1. α-cristobalite SiO2(101) with 4.9 single silanols per nm², loss peak (mostly the bend of OH bonded to Hf and Si) in the infrared difference spectrum (after less before, reacting groups only, field normal to the surface, 20 cm-1 line width) of the step O-HfCl3* + H2O2 → O-HfCl2(OOH)* + HCl (earlier: HfCl4 binds at O-H and loses Cl as HCl), 1.6 nm² cell: r2SCAN+rVV10 (remark: not checked against measurements; the product may have lower forms) decrease in IR intensity per cell (single-line equivalent, matched by peak height) 130 km/mol